Q: What does rVV10 give for triclinic C4H5NO4S [P-1, triclinic] (+2% biaxial strain in the (100) plane, other dimensions held)?
A: The hole effective mass (harmonic mean over directions) is 4.258 m0, the elastic strain energy is 0.674 meV atom⁻¹ and the ⟨σ∥⟩ (tension positive) is 0.499 GPa.

Q: What does BLYP give for tetragonal Ti2RuNiP2 [I-42d, tetragonal]?
A: The hole effective mass (harmonic mean over directions) is 0.670 m0.

Q: What does DFT (r2SCAN) give for Cs3KRb2Se6 [Imm2] (remark: doubtful)?
A: The hole effective mass (harmonic mean over directions) is 2.029 m0.

Task: estimate the DFT (r2SCAN) result for orthorhombic LaLuO3 [Pnma, orthorhombic] (-2.4% biaxial strain in the (100) plane).
Answer: hole effective mass (harmonic mean over directions) 1.163 m0, elastic strain energy 14.47 meV atom⁻¹ and ⟨σ∥⟩ (tension positive) -6.280 GPa